- a rearranged form of amorphous InGaZnO4 with OH, after adsorbing 6.9 HCl per nm², 1.16 nm² cell: r2SCAN+rVV10 (remark: a rebuilt layer, which a real surface needn't reach; one patch of a glass that a learned potential made) mean Bader charge before modification of surface In bonded to 1 Cl of the added atoms 1.98 e, Q<sub>Bader</sub> (mean, after modification) of surface In bonded to 1 added Cl 1.95 e, pre-modification average In–O back-bond distance (bonds that remain unbroken) at surface In sites that bind 1 added Cl 2.182 angstrom, average length of the unbroken In–O back bonds after surface modification, for surface In atoms with 1 added Cl attached 2.193 angstrom
- Si0.5Ge0.5(100)-(2×1), with one Cl on each dimer atom, reaction Cl* + SiHCl3 → H* + SiCl4, 1.22 nm² cell: rev-vdW-DF2//r2SCAN+rVV10 (remark: not checked against measurements; one random arrangement of the alloy) ΔE, separated reactants → adsorbed products -0.45 eV, ΔE<sub>rxn</sub> (separated reactants → separated products) -0.14 eV, ΔE<sub>des</sub> (gaseous product) 0.31 eV
- the reaction CC(O)CC(C)O* → CC(O)CCO* + C* on Mo(321): harmonic transition-state theory on rev-vdW-DF2 (remark: this method missed its lab check on barriers) 200 °C forward rate constant, log10(k/s⁻¹) 1.9, 300 °C forward rate constant, log10(k/s⁻¹) 3.9, 400 °C forward rate constant, log10(k/s⁻¹) 5.3, log10 k<sub>b</sub> (s⁻¹ per site, unit coverages) at 300 °C 2.6
- Si–O bond cleavage in Si(OH)<sub>3</sub>-OSi(OH)<sub>3</sub> (a cluster model of SiO<sub>2</sub>) by H<sub>3</sub>PO<sub>4</sub> in aqueous solution, 3 further explicit waters, etchant at 1 mol/L, associative path: r2SCAN-D4/SMD//B3LYP-D4 (remark: this method missed its lab check) free energy of activation ΔG<sub>act</sub> (25 °C, max. rise from reactants or any prior minimum) 68.4 kJ/mol, log10 k (Eyring, per bond, k in s⁻¹, 25 °C, 1 M etchant) 0.8
- diamond-cubic Ge (Fd-3m), Pd on Ge's site, neutral, 1e20 defects/cm³: PBEsol (partly with r2SCAN force constants) + T-matrix and Boltzmann transport (remark: the same calculation in r2SCAN missed its lab check; the change in the bonds probably reaches beyond the atoms calculated; rough, as its electronic state depends on the k-points; the host's gap nearly or wholly closes in this functional; rough, as an atom is too loosely held to be harmonic; the force constants are rough) ⟨τ<sub>ph</sub>-def⁻¹⟩ at 0.5 THz (mass difference only) 0.0031 ns⁻¹, ⟨τ<sub>ph</sub>-def⁻¹⟩ at 1 THz (mass difference only) 0.065 ns⁻¹, ⟨τ<sub>ph</sub>-def⁻¹⟩ at 1.5 THz (mass difference only) 0.77 ns⁻¹, ⟨τ<sub>ph</sub>-def⁻¹⟩ at 2 THz (mass difference only) 6.1 ns⁻¹, ⟨τ<sub>ph</sub>-def⁻¹⟩ at 3 THz (mass difference only) 4.8 ns⁻¹, ⟨τ<sub>ph</sub>-def⁻¹⟩ at 4 THz (mass difference only) 1.6 ns⁻¹
- bare α-Al2O3(0001), intact adsorbed H2O2, coverage 0.73 per nm²: r2SCAN on r2SCAN+rVV10 geometries vacuum level with the adsorbate relative to that of the adsorbate-free surface 0.09 eV
- cubic SiC (#216), substitutional Ge solute on the C site at a coherent (111) twin boundary, a rotation twin, charge 0: HSE06 on r2SCAN geometries (remark: not checked against measurements) E<sub>seg</sub> at the site nearest the fault plane, negative for binding -0.021 eV
- methylated amorphous SiO2 (a model of SiOCH), with 2.8 Si-CH3 and 1.4 OH per nm², reaction O-H* + AlEt3 → O-AlEt2* + C2H6 (AlEt3 = triethylaluminium), 1.45 nm² cell: HSE06-D3(BJ)//r2SCAN+rVV10 (remark: r2SCAN+rVV10 missed its lab check on barriers; one patch of a glass that a learned potential made; the slab may have a lower form) activation energy E<sub>a</sub> referenced to the adsorbed state 0.33 eV, apparent barrier (transition state vs. separated reactants) -0.83 eV
- diamond cubic Si (#227), Cr-B pair (Cr<sub>i</sub>–B<sub>Si</sub>), charge +1, spin 2, about Cs symmetry, nucleus: Si with 1 B at 2.19 Å, 3 Si at 2.38 to 2.45 Å and 1 Cr at 2.61 Å, 2.61 Å from the atom with the most spin: DD-PBE0 on HSE06 geometries local spin population from Voronoi analysis 0.046 electrons
- gaseous SnCl3(NC4H8), name: trichloro(pyrrolidino)tin: binary-encounter-Bethe (BEB) theory on Hartree-Fock orbitals with an ωB97M-V threshold (remark: not checked against measurements) total electron-impact ionization cross section at 70 eV 23.4 Å², total electron-impact ionization cross section at 100 eV 22.7 Å², total electron-impact ionization cross section at 200 eV 17.9 Å², total electron-impact ionization cross section at 500 eV 10.4 Å², total electron-impact ionization cross section at 1000 eV 6.25 Å²
- amorphous HfO<sub>2</sub> with 6.7 OH/nm², 1,2,4-triazole adsorbed, 1.19 nm² cell: r2SCAN+rVV10 (remark: not checked against measurements; one patch of a glass that a learned potential made) E<sub>ads</sub> of the molecule (negative = bound) -1.50 eV
- β-Si3N4(0001) with 6.0 NH2 and 6.0 NH per nm², surface N atom (bonded to 2 H and Si, and to Zn of the adsorbate; level with the adsorbate-free surface's top heavy atom) beside intact adsorbed ZnMe2, coverage 0.67 per nm²: PBEsol ΔSCF on r2SCAN+rVV10 geometries (remark: its lab check passed, but had no case like this) N 1s BE (vs. E<sub>vac</sub> of the adsorbate-free surface, one-point calibration to experiment) 402.45 eV, ΔE<sub>B</sub>(N 1s) relative to the substrate line 1.89 eV